First-principles data

## Sc2Se in P63/mmc
r2SCAN+rVV10 results
cell volume per atom: 23 Å^3/atom

## Ga<sub>4</sub>Al<sub>3</sub>PAs<sub>6</sub> in R3m
DFT (r2SCAN) results
remark: without LO-TO splitting
maximum zone-center phonon frequency (no LO-TO splitting): 410 cm-1

## BaGa2O4 in I41/a
DFT (PBEsol) results
lowest optical-branch frequency at the BZ center (negative for an imaginary mode): -68.18 cm-1
mean high-frequency relative permittivity: 4.509
orientationally averaged refractive index in the long-wavelength limit: 2.123
optical birefringence (extraordinary minus ordinary): 0.112

## MgZrIrIn in F-43m
DFT (PBEsol) results
elastic tensor component C<sub>44</sub>: 97.13 GPa
VRH Poisson's ratio: 0.335